DFT results

* cubic Cu (Fm-3m), W_Cu-C_i pair, 108-atom host supercell: RPBE on rescaled r2SCAN geometries (remark: not checked against measurements; only an order of magnitude, with no vibrational entropy) log₁₀ K_eq for the pairing reaction X + Y ⇌ XY at 100 °C (dilute limit, concentrations normalized per host atom) 18.3, log₁₀ K_eq for the pairing reaction X + Y ⇌ XY at 400 °C (dilute limit, concentrations normalized per host atom) 10.5